Computed values

(11-20) rhombohedral Ti3NbCN3 surface (R3m), slab thickness = 7.6 Å / r²SCAN (remark: doubtful: it includes the strain energy of another functional's geometry) / surface energy: 3.03 J/m2
(010) orthorhombic In2GaP2As surface (Imm2), slab thickness = 12.2 Å / GGA-PBE (remark: doubtful: it includes the strain energy of another functional's geometry) / surface energy: 0.62 J/m2
(11-20) trigonal Cd2PI surface (P3m1), slab thickness = 4.3 Å / PET-MAD-S 1.6 (machine-learned potential) / surface energy: 0.23 J/m2
(001) β-tin monotelluride surface, slab thickness = 6.3 Å / DFT-LDA (remark: doubtful: it includes the strain energy of another functional's geometry) / surface energy: 0.25 J/m2